{"formula": "SnPbSeS", "sg": "I-4m2", "xc": "DFT (PBE)", "remark": "doubtful: it includes the strain energy of another functional's geometry", "formation energy referenced to the P4/mmm phases of SnPbSe2 and SnPbS2 [meV atom⁻¹]": 7.958}
{"formula": "Sn2Pb2SeS3", "sg": "I4/mmm", "xc": "DFT (PBE)", "remark": "doubtful: it includes the strain energy of another functional's geometry", "formation energy referenced to the P4/mmm phases of SnPbSe2 and SnPbS2 [meV atom⁻¹]": 4.030}